Formula	Space group	Case	lab value	Functional	Remark	Result
monoclinic YAgW<sub>2</sub>O<sub>8</sub>	C2/m, no. 12	neutral missing O atom (VO) (site 3 of 5), 24-atom cell, from the pure elements	-	PBEsol	-	defect formation energy 4.80 eV
tetragonal Si<sub>7</sub>C (100) surface	I-42m, no. 121	5.2 Å film	-	r2SCAN+rVV10	-	surface energy 1.81 J/m2
hexagonal Zr<sub>4</sub>SnC<sub>2</sub>Se	P-6m2, no. 187	-	-	PBEsol	-	elastic constant C33 279.4 GPa; elastic constant C44 116.3 GPa; Poisson's ratio (Hill average) 0.226; longitudinal speed of sound in a polycrystal 6.237 km/s; transverse speed of sound in a polycrystal 3.711 km/s; elastic Debye temperature 477.6 K
Mg2Fe3P	R-3m	neutral Fe vacancy, 24-atom cell	-	r²SCAN	not the ground state	density of states within about 0.4 eV of the Fermi level 0.630 states/eV per atom; spin polarisation near the Fermi level -38.96 %; net spin moment of the cell 23.17 μB; largest spin moment on one atom 2.411 μB
LaZn<sub>2</sub>As<sub>2</sub>	-	thin film exposing the (10-11) face, about 10 Å thick (on the ordered crystal's own axes), with Mg for the outermost Zn	-	WC	-	density of states within about 0.2 eV of the Fermi level 0.434 states/eV per atom
bixbyite In<sub>2</sub>O<sub>3</sub>	-	-	formation enthalpy -925.79 kJ/mol (cubic, 298.15 K)	SevenNet-0 (machine-learned potential)	-	energy of formation -1.63 eV/atom
tetragonal Ti<sub>2</sub>FeCoSb<sub>2</sub>	P-4m2, no. 115	Ti-site W (WTi), 1 in 8	-	PBEsol	-	substitution energy 0.69 eV
monoclinic NbAs<sub>2</sub>	C2/m, no. 12	Nb-site Cr (CrNb), 16.7% Cr	-	AM05	doubtful: the moment doesn't fit the electron count, so bands are partly filled on this k-mesh	net spin moment of the cell 0.547 μB; largest spin moment on one atom 0.859 μB
hexagonal TaCu<sub>2</sub> (11-20) surface	P6/mmm, no. 191	8.4 Å film	-	PET-OMat-S (machine-learned potential)	-	surface energy 2.04 J/m2
c-Hf<sub>3</sub>N<sub>4</sub>	-	Hf-site Ag (AgHf), 1 in 24	undoped Hf3N4 (cubic (c-Hf3N4), I-43d): band gap 1.8 eV	PBEsol	-	theoretical widest gap near the Fermi level 0.943 eV; theoretical gap between filled and empty levels 0.000 eV
hexagonal Mo<sub>4</sub>Co<sub>3</sub>	P6/mmm, no. 191	-	-	r²SCAN	-	volume 13.1 Å³/atom
orthorhombic CoPt<sub>3</sub>Ni<sub>2</sub>	Cmmm, no. 65	-	-	PBEsol+DMFT	-	largest lasting moment of a d shell in the paramagnet 1.276 μB; largest instantaneous moment of a d shell 1.799 μB; mass enhancement of the quasiparticles 2.123